First-principles data

Crystal	System	Theory	Remark	Result
[CuI(H2O)4]⁺ in aqueous solution	square pyramidal, doublet	ωB97M-V/SMD//B3LYP-D4 with no outer waters	-	Cu–I Wiberg bond index 0.46; minimum copper–water Wiberg bond index 0.07; maximum copper–water bond order (Wiberg) 0.19
an isolated pair of neutral Si and Au atoms	lowest electronic state found, spin-unrestricted	scalar-relativistic r²SCAN	-	number of spin-up minus spin-down electrons with the atoms 1.2 Å apart 1; number of spin-up minus spin-down electrons with the atoms 1.3 Å apart 1; number of spin-up minus spin-down electrons with the atoms 1.4 Å apart 1; number of spin-up minus spin-down electrons with the atoms 1.5 Å apart 1; number of spin-up minus spin-down electrons with the atoms 1.6 Å apart 1; number of spin-up minus spin-down electrons with the atoms 1.8 Å apart 1
w-AlN with 16.7% La on the cation sublattice, ordered as complete columns parallel to c	Al40La8N48 supercell, cell shape and volume relaxed to zero stress	HSE06 hybrid DFT	-	static dielectric constant in the c-plane, strain-clamped 11.21; static k value along c at fixed strain 11.77
gaseous BF3(OMe2)	name: (dimethyl ether)trifluoroboron	ωB97M-V//ωB97X-D3(BJ)	-	O 2p component of the MO hosting the attached electron after dissociation of the anion 59 %; C 2p component of the MO hosting the attached electron after dissociation of the anion 22 %; H 1s component of the MO hosting the attached electron after dissociation of the anion 11 %; F 2p component of the MO hosting the attached electron after dissociation of the anion 6 %; spatial extent (rms radius) of the excess-electron orbital in the fragmented anion 1.9 Å
interstitial H in amorphous In-Ga-Zn oxide (In:Ga:Zn = 4:1:1)	174-atom sample no. 7, Fermi level at the conduction band minimum, against ½H2	HISS	a learned potential made the glass; not checked against measurements; corrected for the glass's own relaxation	formation energy at the most stable site in charge state +1 -0.94 eV
Sr-doped monoclinic Hf0.5Zr0.5O2 (P21/c) with Sr on 3.12% of cation sites and charge-compensating vacancies on 1.56% of O sites	epitaxial constraint: polar phase (001), biaxial strain +3%, orientation of lowest energy for this phase, 1 SQS, Zr16Hf15SrO63	r²SCAN+rVV10	-	volume/cation 35.49 Å^3; (σxx + σyy)/2 with z along the plane normal, tensile positive 3.5 GPa
interstitial H near the interface of Si0.75Ge0.25 on Si(001) with the Si0.75Ge0.25 coherently strained	1.3 Å deep in Si0.75Ge0.25 from interface 1, bonded to 2 Si in the +1 charge state and to 1 Si in the -1 state	r2SCAN meta-GGA	one site in one model; a metastable level in HSE06; its depth differs with its charge; the same calculation in HSE06 missed its lab check	+1/0 trap level above the Si0.75Ge0.25 valence band edge 0.39 eV
bare Si(100), with buckled dimers (p(2×2)) versus amorphous Si3N4 with 4.3 NH2 and 4.3 NH per nm²	initial uptake of AsH3 with no inhibitor, at 10 Pa precursor	transition-state theory on optB88-vdW//r²SCAN+rVV10 (no better than guessing on published processes)	r2SCAN+rVV10 missed its lab check on sticking probabilities; first steps on ideal surfaces, not a film's selectivity; one patch of a glass that a learned potential made; the limits are for a further step that takes 1 s or no time; the slab has a lower form; this approach missed its lab check on selectivity	lower-limit uptake-rate ratio of bare silicon to Si3N4 at 400 °C (log10 scale) 7.9; lower-limit uptake-rate ratio of bare silicon to Si3N4 at 500 °C (log10 scale) 5.3; lower-limit uptake-rate ratio of bare silicon to Si3N4 at 600 °C (log10 scale) 3.2; log₁₀ of the bare Si to Si3N4 uptake-rate ratio at 400 °C (upper limit) 14.8; log₁₀ of the bare Si to Si3N4 uptake-rate ratio at 500 °C (upper limit) 15.6; log₁₀ of the bare Si to Si3N4 uptake-rate ratio at 600 °C (upper limit) 14.2